DFT results

the aqueous equilibrium [Mn(H2O)6]²⁺ + NH3 ⇌ [Mn(NH3)(H2O)5]²⁺ + H2O
functional: PBE0-D3(BJ)/SMD//B3LYP-D4 with 12 explicit outer waters
remark: the same calculation in ωB97M-V/SMD missed its lab check; the method's mean absolute error on like measurements is 2.2 log units
log10 of the binding constant at 25 °C: 3.6

amorphous InGaZnO4 with a low mass density of 5.24 g cm⁻³, Ga atom (bonded to 4 O; 3.60 Å from the defect) at interstitial H (charge +1; as a hydroxyl; nearest metals Ga at 2.4 Å, Zn at 2.7 Å, Zn at 2.9 Å, Zn at 2.9 Å and Ga at 3.1 Å)
functional: r2SCAN
remark: such values missed their lab check; a learned potential made the glass; the sign means little, as η is near 1
quadrupole coupling C_Q of ⁷¹Ga: -10.1 MHz
field-gradient asymmetry η: 0.98